Within DFT (r2SCAN), the (101) surface of CrNbN (P4/nmm, no. 129) (5.5 Å film) is found to have an electronic density of states near the Fermi level (within about 0.2 eV) of 0.611 states/eV per atom.
Within optPBE-vdW, manganese on the iron site in PtFeZr2Sb2 (I-42d, no. 122) (1 in 4) is found to have a M_tot per cell of 1 μB and a maximum site-projected spin moment of 0.966 μB.
Within r²SCAN+SOC, PdSr2 (I4/mmm, no. 139) is found to have an electronic density of states near the Fermi level (within about 0.4 eV) of 0.588 states/eV per atom.
RhMoZrHf (F-43m, no. 216) was studied in DFT (r2SCAN), where its electronic density of states near the Fermi level (within about 0.4 eV) equals 0.798 states/eV per atom.
Beryllium on the aluminum site (site 3 of 4) in ordered AlP0.25As0.75 (Pmn21, no. 31) (1 in 16) was studied in hybrid DFT (HSE06) (remark: doubtful: it includes the strain energy of another functional's geometry), where its substitution energy equals 2.0 eV.
Iridium on the cobalt site (site 1 of 3) in Al2Cu2Co3 (R3m, no. 160) (16.7% Ir) was studied in DFT-PBEsol, where its electronic density of states near the Fermi level (within about 0.4 eV) equals 0.852 states/eV per atom, its degree of spin polarisation around EF equals -36.42 %, its M_tot per cell equals 6.838 μB and its maximum site-projected spin moment equals 1.730 μB.
Within hybrid DFT (HSE06), the (111) surface of AuCu3-type Pd3Y (11.7 Å film) is found to have a work function φ of 4.0 eV.
Indium on the gold site in GaAu2MgBa (I-4m2, no. 119) (1 in 10) was studied in hybrid DFT (HSE06) (remark: doubtful: it includes the strain energy of another functional's geometry), where its substitution energy equals 0.6 eV.
Within HISS, the (010) surface of Al5NiRh6 (Cmmm, no. 65) (18.8 Å film) (remark: doubtful) is found to have a work function φ of 4.8 eV.
GaMgSr (Pnma, no. 62) was studied in SCAN+rVV10, where its electronic density of states near the Fermi level (within about 0.4 eV) equals 0.660 states/eV per atom.
Within DFT (r2SCAN), aluminum on the indium site in ordered In0.25Ga0.75Sb (P3m1, no. 156) (1 in 4) is found to have a cell length a of 4.381 angstrom, a cell parameter along the c axis of 14.46 angstrom, a mean distance between the dopant and its 4 nearest neighbours of 2.660 angstrom and a per-atom volume change ΔV/V0 of -1.632 %.
SrCa8Pd6 (R-3) was studied in DFT-PBEsol, where its bulk modulus K equals 44 GPa.
Within DFT (r2SCAN), the (10-10) surface of wurtzite CdSe (11.2 Å film) is found to have a theoretical Eg (direct) of 1.556 eV. As measured, bulk CdSe (α, P63mc) has a band gap of 1.74 eV (298 K).
Within rVV10, MoTiS2SeTe (Pm, no. 6) (remark: doubtful: the cell and its end members may not have kept one structure) is found to have an alloy formation enthalpy from the Pm parent compounds Mo2S2SeTe and Ti2S2SeTe of 30.95 meV per atom.
Within SG4, Ga2SeSTe (Cc, no. 9) is found to have a bulk modulus K of 25 GPa.
Within hybrid DFT (HSE06), a neutral carbon self-interstitial in Nb4Ta4CN3 (P3m1, no. 156) (48-atom cell) is found to have an electronic density of states near the Fermi level (within about 0.4 eV) of 0.354 states/eV per atom.
The (10-10) surface of SnAs (P63/mmc, no. 194) (6.9 Å film) was studied in hybrid DFT (HSE06) (remark: doubtful), where its electronic density of states near the Fermi level (within about 0.2 eV) equals 0.338 states/eV per atom.
A neutral oxygen-site vacancy (site 1 of 3) in CuBa4NaC2O10 (I-42m, no. 121) (36-atom cell, from the pure elements) was studied in DFT-PBEsol, where its E_f equals 4.9 eV.
Within r²SCAN+D3(BJ), arsenic on the tellurium site (site 2 of 2) in Pt2S2SeTe (P3m1, no. 156) (1 in 6) is found to have an electronic density of states near the Fermi level (within about 0.4 eV) of 0.173 states/eV per atom.
Within r²SCAN+SOC, nickel on the tin site in Sn2Co (I4/mcm, no. 140) (25% Ni) is found to have an electronic density of states near the Fermi level (within about 0.4 eV) of 0.706 states/eV per atom.
Tungsten on the tantalum site in TaCoBa2O6 (Fm-3m, no. 225) (1 in 4) was studied in DFT (r2SCAN), where its electronic density of states near the Fermi level (within about 0.4 eV) equals 0.288 states/eV per atom, its degree of spin polarisation around EF equals -90.03 %, its M_tot per cell equals 15 μB and its maximum site-projected spin moment equals 3.042 μB.
Within hybrid DFT (HSE06), the (001) surface of WTiO3 (C2/m, no. 12) (13.3 Å film) is found to have a work function φ of 2.8 eV.
A film with its surfaces parallel to the (110) planes of PdSc (about 9 Å thick) was studied in DFT-PBEsol, where its work function φ equals 2.8 eV.
A neutral sulfur self-interstitial in CuNb2CS2 (P3m1, no. 156) (24-atom cell) was studied in DFT (r2SCAN), where its electronic density of states near the Fermi level (within about 0.4 eV) equals 0.245 states/eV per atom.